Simulation summary

Within r2SCAN+rVV10, a (110) slab of tetragonal TlSe (remark: may be polar) is found to have a surface energy of 0.6 J/m2.
orthorhombic CaGeO3 perovskite was studied in r2SCAN, where its electronic permittivity by r2SCAN equals 4.05.